Simulation summary

r2SCAN+rVV10 run on Ca4PdAg (P4/mcc), (101) surface, 9.5 Å film finished: electronic density of states near the Fermi level (within about 0.2 eV) = 0.652 states/eV per atom
DFT (r2SCAN) run on MnIr2Al4, slab model of the (0001) surface, roughly 13 angstroms thick, using the ordered phase's crystallographic axes, outermost aluminum atoms replaced by tin finished: electronic density of states near the Fermi level (within about 0.2 eV) = 0.471 states/eV per atom, spin polarisation in the vicinity of the Fermi level = -17.16 %, highest spin moment of any atom = 3.578 Bohr magnetons
hybrid DFT (HSE06) run on CuAl5(110) (Pmmm), 11.2 Å slab (remark: doubtful) finished: electronic density of states near the Fermi level (within about 0.2 eV) = 0.347 states/eV per atom
TM run on corundum-type V2O3 (R-3c) finished: electronic density of states near the Fermi level (within about 0.2 eV) = 0.594 states/eV per atom, spin polarisation in the vicinity of the Fermi level = 92.77 %, highest spin moment of any atom = 1.858 Bohr magnetons [observed: ordered moment = 1.2 μB (for V)]
r2SCAN+rVV10 run on Zr4CoPd (P4/mcc), (101) surface, 4.1 Å film finished: electronic density of states near the Fermi level (within about 0.2 eV) = 1.121 states/eV per atom
hybrid DFT (HSE06) run on Co2NiCu(11-20) (R3m), 4.9 Å slab finished: electronic density of states near the Fermi level (within about 0.2 eV) = 0.284 states/eV per atom, spin polarisation in the vicinity of the Fermi level = 9.28 %, highest spin moment of any atom = 2.263 Bohr magnetons
DFT-LDA run on U2Ni2Sn (P4/mbm), (100) surface, 10.0 Å film finished: electronic density of states near the Fermi level (within about 0.2 eV) = 1.973 states/eV per atom, spin polarisation in the vicinity of the Fermi level = 38.03 %, highest spin moment of any atom = 1.073 Bohr magnetons
DFT (r2SCAN) run on CaAgGa4(001) (C2/m), 15.5 Å slab finished: electronic density of states near the Fermi level (within about 0.2 eV) = 0.394 states/eV per atom
hybrid DFT (HSE06) run on VWMoRu (F-43m), (110) surface, 10.8 Å film finished: electronic density of states near the Fermi level (within about 0.2 eV) = 0.565 states/eV per atom
hybrid DFT (HSE06) run on CaAuAl2(001) (Cmcm), 10.5 Å slab finished: electronic density of states near the Fermi level (within about 0.2 eV) = 0.389 states/eV per atom
rev-vdW-DF2 run on Zr2NbIn, slab model of the (110) surface, ~12 Å thick, outermost In replaced by Al finished: electronic density of states near the Fermi level (within about 0.2 eV) = 1.152 states/eV per atom
r2SCAN+D3(BJ)+SOC run on Mo2Ru4CuAl(11-20) (R-3m), 4.3 Å slab finished: electronic density of states near the Fermi level (within about 0.2 eV) = 0.889 states/eV per atom
DFT-LDA run on Hf5Co4Pd (P4/mmm) finished: electronic density of states near the Fermi level (within about 0.2 eV) = 1.059 states/eV per atom, spin polarisation in the vicinity of the Fermi level = -5.59 %, highest spin moment of any atom = 0.365 Bohr magnetons
DFT (r2SCAN) run on CoNiInSb(100) (P21), 14.6 Å slab finished: electronic density of states near the Fermi level (within about 0.2 eV) = 0.624 states/eV per atom
DFT (r2SCAN) run on TaIr2(010) (Cmmm), 18.0 Å slab finished: electronic density of states near the Fermi level (within about 0.2 eV) = 0.514 states/eV per atom
DFT (r2SCAN) run on Y3Zn2Al3 (Cmcm), (110) surface, 8.1 Å film finished: electronic density of states near the Fermi level (within about 0.2 eV) = 0.712 states/eV per atom
DFT (PBEsol) run on La2Pd6Zn(10-10) (P-3m1), 9.9 Å slab finished: electronic density of states near the Fermi level (within about 0.2 eV) = 0.372 states/eV per atom
hybrid DFT (HSE06) run on RuCo2Al3 (P4/mmm), (110) surface, 4.1 Å film (remark: doubtful: the cells may be in different spin or electronic states, so their differences needn't come from the stated change) finished: electronic density of states near the Fermi level (within about 0.2 eV) = 0.292 states/eV per atom
hybrid DFT (HSE06) run on SrRhCoAs2(100) (I-4m2), 7.8 Å slab finished: electronic density of states near the Fermi level (within about 0.2 eV) = 0.342 states/eV per atom
DFT (PBEsol) run on Ru3CoNi2 (Cm) finished: electronic density of states near the Fermi level (within about 0.2 eV) = 1.082 states/eV per atom, arithmetic mean of the Voigt and Reuss shear moduli = 160.0 GPa, isotropic Young's modulus in the Voigt–Reuss–Hill (VRH) scheme = 406.7 GPa, polycrystalline Poisson's ratio ν (Hill average) = 0.271, speed of sound (longitudinal, polycrystalline) = 6.746 km/s, transverse acoustic velocity v_T in polycrystalline form = 3.781 km/s
hybrid DFT (HSE06) run on TaNbCrFe (P4mm) finished: electronic density of states near the Fermi level (within about 0.2 eV) = 0.531 states/eV per atom, spin polarisation in the vicinity of the Fermi level = 5.11 %, highest spin moment of any atom = 2.368 Bohr magnetons
DFT (r2SCAN) run on Zr3Se, slab model of the (110) surface, ~8 Å thick, outermost Zr replaced by Ti finished: electronic density of states near the Fermi level (within about 0.2 eV) = 0.942 states/eV per atom, spin polarisation in the vicinity of the Fermi level = 9.53 %, highest spin moment of any atom = 1.233 Bohr magnetons
DFT-LDA run on RhCo (P4/mmm) finished: electronic density of states near the Fermi level (within about 0.2 eV) = 1.790 states/eV per atom, average Fermi velocity = 3.247 10⁵ m/s, spin polarisation in the vicinity of the Fermi level = -2.96 %, highest spin moment of any atom = 1.250 Bohr magnetons
DFT (PBEsol) run on Y2Ni3(110) (Cmce), 6.6 Å slab finished: electronic density of states near the Fermi level (within about 0.2 eV) = 0.775 states/eV per atom
r2SCAN+D3(BJ)-ATM run on TiRu3P2(010) (Pmc21), 13.6 Å slab finished: electronic density of states near the Fermi level (within about 0.2 eV) = 0.432 states/eV per atom
BEEF-vdW run on LaCu2SnSb(110) (P4/nmm), 6.6 Å slab finished: electronic density of states near the Fermi level (within about 0.2 eV) = 0.430 states/eV per atom
DFT (r2SCAN) run on IrNiCuAl, slab model of the (110) surface, ~8 Å thick, outermost Al replaced by Ga finished: electronic density of states near the Fermi level (within about 0.2 eV) = 0.670 states/eV per atom
DFT (PBEsol) run on Ti4Ru(11-20) (R-3m), 6.6 Å slab finished: electronic density of states near the Fermi level (within about 0.2 eV) = 1.544 states/eV per atom
DFT (PBEsol) run on PdAu2(10-11) (R-3m), 6.1 Å slab finished: electronic density of states near the Fermi level (within about 0.2 eV) = 0.578 states/eV per atom
r2SCAN+D3(BJ)+SOC run on V2MoAu (P4/mmm), (110) surface, 11.0 Å film finished: electronic density of states near the Fermi level (within about 0.2 eV) = 1.037 states/eV per atom
hybrid DFT (HSE06) run on WCuAl (P3112) finished: electronic density of states near the Fermi level (within about 0.2 eV) = 0.354 states/eV per atom
hybrid DFT (HSE06) run on DyAgPb (P63mc) finished: electronic density of states near the Fermi level (within about 0.2 eV) = 0.115 states/eV per atom, spin polarisation in the vicinity of the Fermi level = 35.21 %, highest spin moment of any atom = 5.056 Bohr magnetons